First-principles data

- MnFePt3Ni3 in P-4m2, no. 115: PET-OMat-S (machine-learned potential) volume per atom 13.2 Å3/atom